According to r2SCAN, TiCrAs(101̄0) (space group P6̄2m) (terminated by Ti over As) has a specific surface energy of 1.75 J/m².
According to r2SCAN, the (010) surface of arsenopyrite-type RhP2 (space group P21/c) (ending in P over Rh) has a specific surface energy of 1.60 J/m².
According to r2SCAN, KNaEuNbO₅(100) (space group P4/nmm) (terminated by 2 O over KNaEuNbO) has a specific surface energy of 0.87 J/m².
According to r2SCAN, Nb₃B₃C(001) (space group Cmcm) (terminated by Nb₃B₃C over Nb₃B₃C) has a specific surface energy of 3.10 J/m².
According to r2SCAN, La₂Ni₄GaP₃(112) (space group P4̄m2) (terminated by NiP over La₂Ni₂GaP) has a specific surface energy of 1.08 J/m².
According to r2SCAN, the (101) surface of U3Si (space group I4/mcm) (ending in U over USi) has a specific surface energy of 1.55 J/m².
According to r²SCAN+U, the (001) surface of Ni3Mo2O8(TeO3) (space group C2/m) (ending in 2 O over O) has a specific surface energy of 0.64 J/m².
At the r2SCAN level, the (331) surface of cubic K2SiF6 (space group Fm-3m) (ending in 2 F over KF) shows a specific surface energy of 0.21 J/m².
According to r2SCAN, CaAs₃(010) (space group P1̄) (terminated by Ca over 2 As) has a specific surface energy of 0.38 J/m².
According to r2SCAN, the (121) surface of LaAlO3 (space group Imma) (ending in 2 O over O) has a specific surface energy of 1.57 J/m².
At the r²SCAN+rVV10 level, NaCl-type SnSb(111) (terminated by a half-occupied layer of Sn over Sb) shows a specific surface energy of 0.72 J/m².
At the r2SCAN level, the (100) surface of Na2Mn(NH2)4 (space group P21/c) (ending in 2 H over half a plane of H, half a plane of N, N, half a plane of H and NaMn) shows a specific surface energy of 0.18 J/m².
According to r2SCAN, Ruddlesden-Popper K₃Zn₂F₇(100) (terminated by K₃Zn₂F₇ over K₃Zn₂F₇) has a specific surface energy of 0.47 J/m².
At the r²SCAN+rVV10 level, the (331) surface of Cs2GeCl6 (space group Fm-3m) (ending in 2 Cl over CsCl) shows a specific surface energy of 0.21 J/m².
According to r2SCAN, the (110) surface of L12 Ti3Al (space group Pm-3m) (ending in half a plane of TiAl over 2 Ti) has a specific surface energy of 2.26 J/m².
At the r2SCAN level, Sm₂BiO₂(103) (space group I4/mmm) (terminated by O over Sm₂Bi) shows a specific surface energy of 0.82 J/m².
At the r²SCAN+U level, CrMoF₆(011̄2) (space group R3̄) (terminated by F over 2 F) shows a specific surface energy of 0.98 J/m².
At the r²SCAN+rVV10 level, GaAlSb₂(001) (space group I4̄2d) (terminated by a half-occupied layer of Sb over GaAl) shows a specific surface energy of 0.92 J/m².
At the r2SCAN level, the (110) surface of NbVCr (space group Imma) (ending in half a plane of VCr over Nb) shows a specific surface energy of 3.05 J/m².
According to r2SCAN, the (10-10) surface of Co5Ni (space group P-62m) (ending in 2 Co over CoNi) has a specific surface energy of 2.52 J/m².
At the r2SCAN level, the (201) surface of KEuPdO3 (space group C2/m) (ending in O over Eu) shows a specific surface energy of 0.78 J/m².
At the r²SCAN+rVV10 level, the (10-14) surface of RbYS2 (space group R-3m) (ending in S over RbY) shows a specific surface energy of 0.51 J/m².
According to r²SCAN+rVV10, Mg₂Cd₂TeSe₃(001) (space group C2) (terminated by a half-occupied layer of Te over Cd) has a specific surface energy of 0.73 J/m².
At the r2SCAN level, the (001) surface of Nd2AlGe6 (space group C2/m) (ending in 4 Ge over Al) shows a specific surface energy of 0.93 J/m².